Calculated properties

| crystal | space group | method | result |
|---|---|---|---|
| YPO2S | P3m1, No. 156 | DFT-LDA | cell volume per atom 14.4 Å³ per atom |
| MgZnBe2Se4 | I-4, No. 82 | PET-MAD-S 1.6+D3(BJ) (machine-learned potential) | polycrystalline shear wave velocity 2.833 km/s; Θ_D (elastic) 344.8 K |